Crystal, Space group, System, Theory, E_vac − E_F [eV]
In2NiLi (1 1 0) surface, Fm-3m, non-spin-polarized, r²SCAN+rVV10, 3.76
Ru4LaB4 (1 1 0) surface, P4_2/n, another termination, DFT (PBE), 3.19
ThAcB2C2 (0 2 1) surface, P-1, -, DFT (r2SCAN), 2.41
La8Ca3N9H2 (2 0 -1) surface, P-1, -, r²SCAN+rVV10, 2.03
chalcopyrite copper iron sulfide (1 0 0) surface, -, -, r²SCAN+rVV10, 6.03
Tl2Pd (2 1 1) surface, I4/mcm, -, DFT (PBE), 3.76
NiCaSiH (0 0 1) surface, Pnma, non-spin-polarized, r²SCAN+rVV10, 2.47
SrMg2Pd, Cmcm, (010) surface, r²SCAN+rVV10, 2.58
Y2BiO2, I4/mmm, (001) surface, DFT (r2SCAN), 5.34
PdMg2AcSi (0 0 1) surface, I4/mmm, -, DFT (r2SCAN), 2.51
SnGaBa (0001) surface, P6_3/mmc, -, r²SCAN+rVV10, 1.91
BiBeSc3 (1 1 0) surface, Pm-3m, -, r²SCAN+rVV10, 3.03